Calculated properties

* GaN(0001), with OH on three in four of the top Ga atoms and H2O on the rest, after adsorbing 1.9 HCl per nm², 1.05 nm² cell: r²SCAN+rVV10 (remark: a rebuilt layer, which a real surface needn't reach; from a provisional projection; the polar slab has an unscreened field; the starting surface has a lower form) mean ICOHP per H–N bond, added H with 1 N neighbours -9.53 eV, mean H-N bond order (ICOBI) for added H bonded to 1 N 0.85
* β-Si$_{3}$N$_{4}$(0001) with 6.0 NH$_{2}$ and 6.0 NH per nm², after adsorbing 4.0 HF per nm², 1.50 nm² supercell: r²SCAN+rVV10 (remark: from a provisional projection) mean ICOHP per H–N bond, added H with 1 N neighbours -8.46 eV, mean H-N bond order (ICOBI) for added H bonded to 1 N 0.78